First-principles data

LDA gives an isolated sheet of GeSe2 a workfunction of 5.68 eV.
PBEsol predicts that an isolated sheet of As2Br2TaV (under an in-plane biaxial strain of -1%) (remark: doubtful) has a workfunction of 3.91 eV.
PBE predicts that an isolated sheet of vanadium chloride (VCl3) (remark: not the ground state) has a workfunction of 5.98 eV.
r²SCAN predicts that an isolated sheet of GaNaSSe (remark: doubtful) has a workfunction of 5.21 eV.